PET-OMat, harmonic (on a structure that the potential relaxed and DFT didn't) gives Bi4Ni5S4 (Fmm2) a frequency of the softest zone-centre optic mode with a machine-learning interatomic potential (negative when imaginary) of 37 1/cm, a highest Γ-point phonon frequency without LO-TO splitting (machine-learning potential) of 385 1/cm, a lowest cell-doubling zone-boundary phonon frequency (MLIP, imaginary modes shown as negative) of 27 1/cm, a most negative phonon frequency (MLIP, 0 if no imaginary modes) of 0 1/cm, a MLIP maximum phonon frequency of 386 1/cm and a ⟨ωph⟩ (ML potential) of 154 1/cm.

a learned potential, harmonic, on a structure that the potential relaxed and DFT didn't gives TlSe-type TlInSe2 (element: Tl) a frequency of the softest zone-centre optic mode with a machine-learning interatomic potential (negative when imaginary) of 24 1/cm, a highest Γ-point phonon frequency without LO-TO splitting (machine-learning potential) of 240 1/cm, a lowest cell-doubling zone-boundary phonon frequency (MLIP, imaginary modes shown as negative) of 17 1/cm, a most negative phonon frequency (MLIP, 0 if no imaginary modes) of 0 1/cm, a MLIP maximum phonon frequency of 240 1/cm and a ⟨ωph⟩ (ML potential) of 108 1/cm.